According to PBEsol+DMFT, a neutral Te vacancy (site 5 of 5) in triclinic ordered W$_{0.25}$Mo$_{0.75}$Se$_{0.75}$Te$_{1.25}$ (P1) (24-atom supercell) has a largest long-lived d-shell local moment in the paramagnetic state of 0.176 μB and a largest instantaneous d-shell moment m$_{inst}$ of 1.833 μB.

According to PBEsol+DMFT, Pt substituting for Ca in CaTi2O4 (Cmcm) (1 in 6) has a largest long-lived d-shell local moment in the paramagnetic state of 0.362 μB and a largest instantaneous d-shell moment m$_{inst}$ of 1.353 μB.

At the PBEsol+DMFT level, Ru replacing Fe (site 1 of 3) in rhombohedral FeGa (R$\bar{3}$m) (sublattice concentration 1/13) shows a largest long-lived d-shell local moment in the paramagnetic state of 1.849 μB and a largest instantaneous d-shell moment m$_{inst}$ of 2.345 μB.

According to PBEsol+DMFT, TiNbTe (P4/nmm) has a largest long-lived d-shell local moment in the paramagnetic state of 0.150 μB, a largest instantaneous d-shell moment m$_{inst}$ of 1.749 μB and a quasiparticle mass renormalisation of 1.158.

According to PBEsol+DMFT, hexagonal Mo$_2$Ga$_2$C (P6$_3$/mmc) has a largest long-lived d-shell local moment in the paramagnetic state of 0.095 μB and a largest instantaneous d-shell moment m$_{inst}$ of 1.744 μB.

At the PBEsol+DMFT level, cubic Pd$_7$Te (Fm$\bar{3}$m) shows a largest long-lived d-shell local moment in the paramagnetic state of 0.095 μB and a largest instantaneous d-shell moment m$_{inst}$ of 0.668 μB.

According to PBEsol+DMFT, tetragonal HfNi$_6$Sb (P4/mmm) has a largest long-lived d-shell local moment in the paramagnetic state of 0.063 μB, a largest instantaneous d-shell moment m$_{inst}$ of 1.019 μB and a quasiparticle mass renormalisation of 1.343.

According to PBEsol+DMFT, tetragonal gadolinium copper oxide (I4/mmm) has a largest long-lived d-shell local moment in the paramagnetic state of 0.219 μB, a largest instantaneous d-shell moment m$_{inst}$ of 0.787 μB and a quasiparticle mass renormalisation of 1.925.

At the PBEsol+DMFT level, cubic Ba$_2$LaRhO$_6$ (Fm$\bar{3}$m) shows a largest long-lived d-shell local moment in the paramagnetic state of 1.427 μB and a largest instantaneous d-shell moment m$_{inst}$ of 1.912 μB.

According to PBEsol+DMFT, Ba6Ni5O15 (R32) has a largest long-lived d-shell local moment in the paramagnetic state of 1.924 μB and a largest instantaneous d-shell moment m$_{inst}$ of 1.950 μB.

According to PBEsol+DMFT, Ga substituting for Ge in Mn2Ni3Ge (R-3m) (1 in 4) has a largest long-lived d-shell local moment in the paramagnetic state of 3.741 μB and a largest instantaneous d-shell moment m$_{inst}$ of 3.859 μB.

According to PBEsol+DMFT, the (110) surface of LiBa2RuO6 (Fm-3m) (11.3 Å film) has a largest long-lived d-shell local moment in the paramagnetic state of 0.945 μB, a largest instantaneous d-shell moment m$_{inst}$ of 1.858 μB and a quasiparticle mass renormalisation of 1.490.

According to PBEsol+DMFT, TiAlIr2Co4 (Pmm2) has a largest long-lived d-shell local moment in the paramagnetic state of 0.777 μB, a largest instantaneous d-shell moment m$_{inst}$ of 1.579 μB and a quasiparticle mass renormalisation of 1.745.

At the PBEsol+DMFT level, Zr6CoSe2 (P31m) shows a largest long-lived d-shell local moment in the paramagnetic state of 0.104 μB and a largest instantaneous d-shell moment m$_{inst}$ of 1.448 μB.

According to PBEsol+DMFT, the (001) surface of tetragonal Fe$_3$Co$_2$ (I4/mmm) (21.1 Å slab) has a largest long-lived d-shell local moment in the paramagnetic state of 2.753 μB and a largest instantaneous d-shell moment m$_{inst}$ of 2.898 μB.

At the PBEsol+DMFT level, Li substituting for Fe in FeIn2Se4 (I-42m) (1 in 5) shows a largest long-lived d-shell local moment in the paramagnetic state of 3.388 μB and a largest instantaneous d-shell moment m$_{inst}$ of 3.459 μB.

According to PBEsol+DMFT, orthorhombic MgV$_4$O$_{10}$ (Amm2) has a largest long-lived d-shell local moment in the paramagnetic state of 1.016 μB and a largest instantaneous d-shell moment m$_{inst}$ of 1.624 μB.

According to PBEsol+DMFT, Co3Pt4Ni (I4/mmm) has a largest long-lived d-shell local moment in the paramagnetic state of 1.567 μB, a largest instantaneous d-shell moment m$_{inst}$ of 1.900 μB and a quasiparticle mass renormalisation of 3.233.

At the PBEsol+DMFT level, Bi substituting for Se (next to 2 Ti and 1 Zr) in ZrTiSe4 (P2/m) (1 in 16) shows a largest long-lived d-shell local moment in the paramagnetic state of 0.098 μB and a largest instantaneous d-shell moment m$_{inst}$ of 1.494 μB.

At the PBEsol+DMFT level, a neutral Cr-on-Mn antisite in cubic MnCr$_2$Se$_4$ (Fd$\bar{3}$m) (28-atom supercell) shows a largest long-lived d-shell local moment in the paramagnetic state of 4.723 μB and a largest instantaneous d-shell moment m$_{inst}$ of 4.755 μB.

At the PBEsol+DMFT level, the (100) surface of perovskite manganese metatitanate (10.6 Å slab) (remark: not the ground state) shows a largest long-lived d-shell local moment in the paramagnetic state of 4.834 μB and a largest instantaneous d-shell moment m$_{inst}$ of 4.851 μB.

At the PBEsol+DMFT level, Co substituting for Sn in NiAs-type IrSn (P63/mmc) (5.56% Co) shows a largest long-lived d-shell local moment in the paramagnetic state of 1.822 μB and a largest instantaneous d-shell moment m$_{inst}$ of 2.018 μB.

According to PBEsol+DMFT, a neutral B-on-Fe antisite in calcite-type FeBO3 (R-3c) (40-atom cell) has a largest long-lived d-shell local moment in the paramagnetic state of 4.728 μB and a largest instantaneous d-shell moment m$_{inst}$ of 4.752 μB.

At the PBEsol+DMFT level, a freestanding sheet of monoclinic IrNiSe$_4$ (C2/m) (1 layer thick) shows a largest long-lived d-shell local moment in the paramagnetic state of 0.017 μB, a largest instantaneous d-shell moment m$_{inst}$ of 1.080 μB and a quasiparticle mass renormalisation of 1.018.